Simulation summary

When a Zn atom (bonded to 4 O at 1.97 to 2.04 Å) in amorphous multicomponent oxide with In, Ga and Zn cations in a mole ratio of 1:1:4 (defect-free, quenched sample 2) is calculated with r2SCAN meta-GGA (remark: such values missed their lab check; a learned potential made the glass), the C_Q(⁶⁷Zn) is 11.7 MHz and the EFG tensor asymmetry is 0.71. We ran r2SCAN meta-GGA on H interstitial defect in amorphous InGaZnO4, cooling rate = 270 K/ps (168-atom sample no. 3) (remark: a learned potential made the glass; not checked against measurements) and found that its arithmetic mean of the energies at all O sites, relative to the lowest-energy form found, at charge +1 is 1.15 eV and its standard deviation of the energy over all O sites, charge +1 is 0.45 eV.